We ran SevenNet-0 (machine-learned potential) on Hf5ZrN2 (No. 5) and found that its formation energy is -1.01 eV atom⁻¹.